First-principles data

We ran r²SCAN on near-interface V_Ge in a SiO2/Si0.75Ge0.25(001) stack (Si0.75Ge0.25 strained to the Si lattice) (at a depth of 2.1 Å in the Si0.75Ge0.25 from interface 1, with 1 Ge + 3 Si as nearest neighbors) (remark: one site in one model; shallow levels aren't counted; the defect moves or rebonds away from this site; includes a wider rearrangement of the stack; its rebonding leaves an atom further out short of a bond) and found that its stable charge state at the CBM of Si0.75Ge0.25 is -1 e.